DFT results

HgInGaTe4 (space group I-4, no. 82), +1.5% biaxial strain in the (001) plane by r2SCAN → average electron effective mass 0.12 m_0